Computed values

With r2SCAN+rVV10, we obtain for HfCl4 adsorbed on a full inhibitor layer of butanal (bound by butanal → C4H7O* + ½ H2; 4.0 per nm²) on bare W(110) slab (slab cell with a surface area of 1.48 nm²) a shortest Hf–H distance between the molecule and an inhibitor (Hf in the molecule, H in the inhibitor) of 2.60 Å, an elevation of the precursor's Hf above the highest non-hydrogen atom of the undisturbed layer of 1.5 Å and a q$_{Bader}$ of the adsorbed molecule of 0.01 e.